Calculated properties

Calculations on dichromium nitride (Cr₂N) [P2/c, monoclinic] with r²SCAN yield a field gradient Vzz (Cr) of 2.11 ×10²¹ V/m², a field gradient's asymmetry (Cr) of 0.43, a quadrupole coupling size (Cr) of 7.66 MHz, a highest NQR line (Cr) of 3.95 MHz, a field gradient Vzz (N) of 0.65 ×10²¹ V/m² and a field gradient's asymmetry (N) of 0.49.
With r²SCAN, we obtain for Al4 Co3 Fe1 [P4/mmm, tetragonal] a mean Bader basin volume (Fe) of 17.3 Å³, a mean Bader basin volume (Co) of 18.0 Å³ and a mean Bader basin volume (Al) of 5.5 Å³.